First-principles data

Crystal	System	Theory	Remark	Result
Si-Br cleavage in SiH(SiH₃)₂-Br by F⁻ (halogen-etched Si cluster model, aqueous)	plus 3 explicit H2O, etchant conc. 1 M, proceeding associatively	PBE0-D3(BJ)/SMD//B3LYP-D4	this method missed its lab check; no saddle was found, so a constrained structure stands in for it	ΔG of TS2 vs. separated reactants (Si–Br cleavage, 25 °C) -31.7 kJ mol⁻¹
acid-assisted Si–H hydrolysis of Si(OH)₃-H in water (acid: H₃O⁺)	plus 3 explicit H2O, etchant conc. 1 M, proceeding associatively	PBE0-D3(BJ)/SMD//B3LYP-D4	this method missed its lab check; in ωB97M-V/SMD it lies below a neighboring minimum, so is no barrier from that side; a structure keeps a stray imaginary mode; probably too high, as the hydronium must stay beside the bond	relative Gibbs energy of TS2 (hydrogen transfer, 25 °C, separated reactants as zero) 62.3 kJ mol⁻¹
aqueous cleavage of the Si-Si bond of SiF2-Si on an edge of a ten-atom cage cut from silicon and capped with H, as on a (100) face (a cluster model of silicon) by acid hydrolysis with H3O⁺	plus 3 explicit H2O, etchant conc. 1 M, proceeding associatively	r²SCAN-D4/SMD//B3LYP-D4	this method missed its lab check; in ωB97M-V/SMD it lies below a neighboring minimum, so is no barrier from that side; probably too high, as the hydronium must stay beside the bond	relative Gibbs energy of TS2 (hydrogen transfer, 25 °C, separated reactants as zero) 74.5 kJ mol⁻¹; Gibbs free energy of the fourth transition state (H transfer) relative to the separated reactants at 25 °C 103.4 kJ mol⁻¹
aqueous-phase acidic hydrolysis of the silicon–nitrogen bond by H₃O⁺ in silicon nitride modeled as the SiF₃-NHSi(NH₂)₃ cluster	plus 3 explicit H2O, etchant conc. 1 M, proceeding associatively	ωB97M-V/C-PCM//B3LYP-D4	this method missed its lab check; in ωB97M-V/SMD it lies below a neighboring minimum, so is no barrier from that side	relative Gibbs energy of TS2 (hydrogen transfer, 25 °C, separated reactants as zero) -24.3 kJ mol⁻¹
wet-etch step in which aqueous H₂F₃⁻ breaks the Si-O bond of the SiGe oxide model Si(OH)₃-OGe(OH)₃	plus 3 explicit H2O, etchant conc. 1 M, proceeding associatively	ωB97M-V/SMD//B3LYP-D4	this method missed its lab check; in ωB97M-V/SMD it lies below a neighboring minimum, so is no barrier from that side	relative Gibbs energy of TS2 (hydrogen transfer, 25 °C, separated reactants as zero) 14.0 kJ mol⁻¹; ΔG‡ for Si-O cleavage with H transfer via TS3 measured from the separated reactants at 25 °C 12.5 kJ mol⁻¹
the aqueous cleavage of the B-O bond of BF2-OSi(OH)3 (a cluster model of borosilicate glass) by HF with HCl	3 further explicit waters, etchant at 1 mol/L, its parts already together, associative path	LC-ωPBE-D3(BJ)/SMD//B3LYP-D4	this method missed its lab check; in ωB97M-V/SMD it lies below a neighboring minimum, so is no barrier from that side	relative Gibbs energy of TS2 (hydrogen transfer, 25 °C, separated reactants as zero) -30.1 kJ mol⁻¹
the aqueous cleavage of the Si-Ge bond of SiH2(GeH3)-GeH3 (a cluster model of SiGe) by HF	4 further explicit waters, etchant at 1 mol/L, associative path	PBE0-D3(BJ)/SMD//B3LYP-D4	this method missed its lab check; in ωB97M-V/SMD it lies below a neighboring minimum, so is no barrier from that side	ΔG of TS2 vs. separated reactants (Si–Ge cleavage, 25 °C) 93.0 kJ mol⁻¹; ΔG‡ for H transfer via TS3 measured from the separated reactants at 25 °C 94.9 kJ mol⁻¹
the aqueous cleavage of the Si-H bond of Si(SiH3)F2-H (a cluster model of silicon) by acid hydrolysis with H3O⁺	3 further explicit waters, etchant at 1 mol/L, associative path	ωB97M-V/SMD//B3LYP-D4	this method missed its lab check; in ωB97M-V/SMD it lies below a neighboring minimum, so is no barrier from that side; probably too high, as the hydronium must stay beside the bond	relative Gibbs energy of TS2 (hydrogen transfer, 25 °C, separated reactants as zero) 64.6 kJ mol⁻¹